A (100) slab of LaNi₂P₂ (I4/mmm) (4.0 Å film) was studied in PBE, where its specific surface energy equals 1.23 J m⁻². Ge2SnSi3N8 (C2) was studied in PBEsol, where its density ρ equals 4.961 g/cm3, its mean nearest-neighbor separation equals 1.772 Å, its cell parameter a equals 9.480 Å, its b lattice parameter equals 6.801 Å, its c-axis lattice parameter equals 6.640 Å and its lattice parameter β (conventional cell) equals 134.0 °.